First-principles data

Within DFT-PBEsol, the point defect N$_{C}$ (next to 6 Hf) in monoclinic Ta$_{4}$Hf$_{2}$C$_{5}$ (C2/m) (on 1 of 15 sublattice sites) is found to have a substitution energy of -1.8 eV. orthorhombic ZrI$_{2}$Cl (Amm2) was studied in HSE06+D3, where its lattice parameter a equals 6.445 Å, its b equals 12.57 Å, its lattice parameter c equals 7.533 Å, its crystal density equals 4.140 g/cc, its mean nearest-neighbor separation equals 2.718 Å and its average distance between Cl and its 2 nearest neighbours equals 2.524 Å. trigonal ordered CdSe$_{0.5}$Te$_{0.5}$ (P3m1) was studied in DFT-HSE06, where its calculated largest spacing between adjacent energy levels near the Fermi level equals 1.049 eV and its calculated occupied-unoccupied gap equals 1.049 eV. Within SevenNet-0 (machine-learned potential), hexagonal MoZr$_{2}$B$_{6}$ (P6/mmm) is found to have a VRH shear modulus G of 97.65 GPa, a modulus of elasticity (Hill average) of 259.3 GPa, a stiffness matrix element C11 of 419.6 GPa, a stiffness matrix element C12 of 194.5 GPa, a stiffness matrix element C13 of 188.2 GPa and a stiffness matrix element C33 of 308.1 GPa. Within HISS, Cd substituting for In (next to 12 Cu, 1 In and 3 Mg) in MgCu8In3 (Cm) (1 in 9) is found to have an electronic density of states near the Fermi level (within about 0.4 eV) of 0.294 states/eV per atom. Within MACE-MPA-0 (machine-learned potential), the (101) surface of SrFe2P2 (I4/mmm) (3.6 Å film) is found to have a surface formation energy of 1.5 J m-2. Within DFT-HSE06, the (11$\bar{2}$0) trigonal Cd$_{2}$RaP$_{2}$ surface (P$\bar{3}$m1) (slab thickness = 8.8 Å) is found to have a valence band maximum below the vacuum level of 4.1 eV. Within PBE0, a neutral Au-on-Cs antisite in Cs2AuMnBr6 (I4/mmm) (30-atom cell) (remark: doubtful) is found to have a calculated largest spacing between adjacent energy levels near the Fermi level of 1.309 eV. Within DFT (LDA), Sr2ZnO2I2 (I4/mmm) is found to have an electron effective mass of 0.32 mₑ. An isolated sheet of triclinic VNICl$_{3}$ (P$\bar{1}$) (2-layer) was studied in HSE06+D3, where its cleavage energy E$_{cl}$ equals 0.1 J m-2. Within DFT (LDA), a slab model of the (110) surface of Ir$_{8}$V (film thickness ~11 Å, {100}-oriented with respect to the parent cubic axes) is found to have a calculated band gap of 0.0 eV. Within PET-MAD-S 1.6 (machine-learned potential), the point defect Ta$_{Nb}$ in Cr3Si-type RhNb$_{3}$ (on 1 of 24 sublattice sites) is found to have a substitution energy of 0.0 eV.